Computed values

| Formula | Case | Functional | Remark | Result |
|---|---|---|---|---|
| amorphous InGaZnO₄ cooled from the melt at 3 K/ps | Zn atom (bonded to 4 O; 3.86 Å from the defect) at an O vacancy holding one H (charge +1; as H on metal; the missing O was bonded to 2 Ga and 2 Zn; nearest metals Zn at 1.6 Å, Zn at 2.2 Å, Ga at 2.3 Å, Ga at 2.6 Å and Ga at 3.5 Å) | r2SCAN | such values missed their lab check; a learned potential made the glass | ⁶⁷Zn quadrupole coupling constant (C_Q) 28.4 MHz; asymmetry parameter of the nuclear quadrupole interaction 0.63 |
| amorphous InGaZnO_x (In/Ga/Zn molar ratio 1/1/4) | Zn atom (bonded to 5 O; 3.61 Å from the defect) at an O vacancy (charge 0; the missing O was bonded to 1 In, 1 Ga and 1 Zn; nearest metals Ga at 1.4 Å, In at 1.8 Å, Zn at 2.5 Å, In at 3.5 Å and In at 3.5 Å) | LAK on r2SCAN geometries | such values missed their lab check; a learned potential made the glass | ⁶⁷Zn quadrupole coupling constant (C_Q) 7.2 MHz |
| amorphous In-Ga-Zn oxide (In:Ga:Zn = 1:1:2) | Zn atom (bonded to 4 O; 3.87 Å from the defect) at an O vacancy (charge +2; the missing O was bonded to 1 In and 3 Zn; nearest metals Zn at 2.0 Å, Zn at 2.0 Å, Zn at 2.3 Å, In at 2.4 Å and In at 3.3 Å) | LAK on r2SCAN geometries | such values missed their lab check; a learned potential made the glass; includes a lasting rearrangement of the glass | ⁶⁷Zn quadrupole coupling constant (C_Q) -22.5 MHz |
| amorphous In-Zn oxide (In:Zn = 1:3) | Zn atom (bonded to 4 O at 1.96 to 2.03 Å) (the lower in coupling of 2 such), defect-free, quenched sample 4 | HSE06 on r2SCAN geometries | such values missed their lab check; a learned potential made the glass | ⁶⁷Zn quadrupole coupling constant (C_Q) 9.3 MHz |
| amorphous InGaZnO_x (In/Ga/Zn molar ratio 1/3/2) | Zn atom (bonded to 4 O at 1.92 to 2.18 Å), defect-free, melt-quenched sample 4 | HSE06 on r2SCAN geometries | such values missed their lab check; a learned potential made the glass | ⁶⁷Zn quadrupole coupling constant (C_Q) 35.0 MHz |
| amorphous In-Ga-Zn oxide (In:Ga:Zn = 2:1:2) | Zn atom (bonded to 4 O; to 5 O without the defect; 3.00 Å from the defect) at an O vacancy holding one H (charge -1; as H on metal; the missing O was bonded to 1 In, 1 Ga and 1 Zn; nearest metals Ga at 1.8 Å, Zn at 2.0 Å, In at 2.5 Å, Zn at 3.0 Å and Zn at 3.3 Å) | HSE06 on r2SCAN geometries | such values missed their lab check; a learned potential made the glass; it may ionize in a larger cell; metals trap two of the electrons, and in HSE06 such forms are almost never as stable as charge +1; includes a lasting rearrangement of the glass; the sign means little, as η is near 1 | ⁶⁷Zn quadrupole coupling constant (C_Q) -30.7 MHz |
| amorphous Ga-Zn-O with Ga:Zn = 1:5 | Zn atom (bonded to 4 O; 3.12 Å from the defect) at interstitial H (charge +1; as a hydroxyl; nearest metals Zn at 2.4 Å, Zn at 2.6 Å, Zn at 2.6 Å, Zn at 3.0 Å and Ga at 3.0 Å) | HSE06 on r2SCAN geometries | such values missed their lab check; a learned potential made the glass | ⁶⁷Zn quadrupole coupling constant (C_Q) 22.1 MHz |